Calculations on the reaction O-H* + O-GeI3* → (O)2GeI2* + HI (later ligand exchange; following O-H* + GeI4 → O-GeI3* + HI; the grafted Ge is bonded to one O of the surface) on OH-terminated amorphous SiO<sub>2</sub> (4.1 OH/nm²) (surface cell area 1.45 nm²) with transition-state theory on r2SCAN+rVV10 (remark: this method missed its lab check on barriers; one patch of a glass that a learned potential made) yield a log10(k/s⁻¹) at 100 °C of -6.7, a log10(k/s⁻¹) at 200 °C of -2.8, a log10(k/s⁻¹) at 300 °C of -0.2 and a log10(k/s⁻¹) at 400 °C of 1.6.